Simulation summary

Cs2PbSbH (space group #11) by HISS => calculated direct band gap 0.863 eV
ZrGe2N4 (space group #9), vanadium-on-Zr substitution, 1 in 4 by GAM => total spin magnetic moment of the cell 0.999 μB, maximum atom-resolved spin moment 1.028 μB
CaAgAsO4 (space group I-4) by HSE12 => calculated widest band gap in the vicinity of the Fermi level 3.926 eV, calculated gap between the highest occupied and lowest unoccupied levels 3.926 eV
ZnSeF (space group #5) by PBEsol => formation enthalpy -1.26 eV atom⁻¹